r2SCAN with independent particles and HSE06's gap run on cadmium metagermanate ilmenite finished: Abbe number (ν_d) = 31.1, variation of the optical absorption onset with polarisation = 0.16 eV, ion-clamped dielectric constant within the independent-particle approximation (IPA) = 3.86, theoretical maximum solar cell efficiency for a film 500 nm thick = 0.7 %, abs. coeff. (589 nm) = 0.00 per μm
r2SCAN+rVV10 with independent particles and HSE06's gap run on NiMnIn2O6 (P21/c) finished: Abbe number (ν_d) = 10.9, variation of the optical absorption onset with polarisation = 0.02 eV, ion-clamped dielectric constant within the independent-particle approximation (IPA) = 5.74, abs. coeff. (589 nm) = 0.00 per μm